Simulation summary

crystal	space group	method	result
hexagonal Nb₆Ba₃Si₄O₂₆	P6̄2m, #189	r2SCAN	net spin moment 0.0 μB/atom
orthorhombic Sc₃YGe₄	Pmm2, #25	r2SCAN, from the Fermi surface	average plasma frequency 3.87 eV
calcium ferrite-type TiScNaO₄	-	r2SCAN	ρ 3.84 g/cm³; E_compound − E_competing phases 25 meV atom⁻¹; E_coh 6.25 eV atom⁻¹
K2LiNbO4	C2/m	r2SCAN	formation energy from the elements -2.5 eV atom⁻¹